Calculated properties

| Compound | Space group | System | Theory | Remark | Result |
|---|---|---|---|---|---|
| gaseous Fe(CO)(NO) | - | name: carbonyl(nitrosyl)iron | G0W0@ωB97X-D3(BJ)//ωB97X-D3(BJ) | not checked against measurements; spin-contaminated | IE of occupied level 19, numbered from the top with degenerate levels merged 22.0 eV; IE of occupied level 20, numbered from the top with degenerate levels merged 33.8 eV; IE of occupied level 21, numbered from the top with degenerate levels merged 35.1 eV |
| hexagonal La2O3 with a bare (0001) surface | - | Cl atom (in Cl4Si2; bonded to Si; one of 2 alike) of reacted Si2Cl6 (split into Cl4Si2 (on La and O) and 2 × Cl (on La)), adsorption density 0.83 nm⁻² | HSE06 ΔSCF on r2SCAN+rVV10 geometries | not checked against measurements; other products may be lower; a little less sure, as it converged slowly | Cl 2p3/2 binding energy shift relative to Cl bonded to Si in gas-phase Si2Cl6 -2.22 eV |
| Ba-doped polar orthorhombic Hf0.5Zr0.5O2 (Pca2₁) with Ba on 3.12% of cation sites and charge-compensating vacancies on 1.56% of O sites | - | epitaxially strained to the (001) plane of the polar phase at +3% biaxial strain, in its own lowest-energy orientation, single Zr16Hf15BaO63 SQS | PBEsol | not checked against measurements | energy relative to the polar orthorhombic Pca2_1 film -24.7 meV per formula unit |
| tetragonal (P42/nmc) ZrO2 with La on 3.12% of the cation sites and Cl on 1.56% of the anion sites | - | stress-free, one quasi-random Zr31LaO63Cl cell | r2SCAN+rVV10 | this method missed its lab check | ΔE vs. Pca2_1 40.2 meV per formula unit |
| NiAl (nickel monoaluminide) | Pm-3m, cubic | random distribution of Nb on the Al sublattice, 12% Al-site defects, equivalent to 6.1 in every 100 lattice sites, spins initialized ferromagnetically | PBEsol | - | electronic density of states at the Fermi energy, N(EF) 0.50 states/(eV atom) |
| amorphous In-Ga-Zn oxide (In:Ga:Zn = 10:1:1) | - | O atom (bonded to 4 In; 3.72 Å from the defect) at interstitial H (charge -1; as a hydroxyl; nearest metals In at 2.4 Å, In at 2.7 Å, In at 2.8 Å, Ga at 2.9 Å and In at 3.4 Å) | HSE06 on r2SCAN geometries | such values missed their lab check; a learned potential made the glass; the structure isn't a minimum in HSE06; it may ionize in a larger cell; metals trap two of the electrons, and in HSE06 such forms are almost never as stable as charge +1; includes a lasting rearrangement of the glass | ¹⁷O quadrupole coupling constant (C_Q) -3.79 MHz |
| amorphous 2:3:1 indium-gallium-zinc oxide | - | Ga atom (bonded to 4 O; 3.45 Å from the defect) at interstitial H (charge -1; as a hydroxyl; nearest metals Ga at 2.4 Å, Ga at 2.5 Å, In at 2.6 Å, Ga at 2.7 Å and In at 2.9 Å) | r2SCAN | not checked against measurements; a learned potential made the glass; it may ionize in a larger cell; metals trap two of the electrons, and in HSE06 such forms are almost never as stable as charge +1; without the cell's charged background, about 0.2 eV higher per unit of positive charge; with the core hole its sign may differ | initial-state Ga 1s core-level shift (CLS) from the mean Ga binding energy in the defect-free film 0.55 eV; ΔEB(Ga 1s, initial state) with respect to the same site in the defect-free cell 0.01 eV |
| an O vacancy near the interface of amorphous SiO2 on β-Ga2O3(-201) | - | 1.7 Å into the β-Ga2O3 from interface 2, at a site bonded to 3 Ga | HSE06 | one site in one model; a metastable level; includes a wider rearrangement of the stack; this method missed its lab check; includes rebonding | vertical level above valence band of β-Ga2O3 (charge 0 to +1) 0.98 eV; structural relaxation energy after vertical charging, q = 0 to q = +1 1.89 eV; total mass-weighted displacement, +1/0 20.1 amu^½ Å |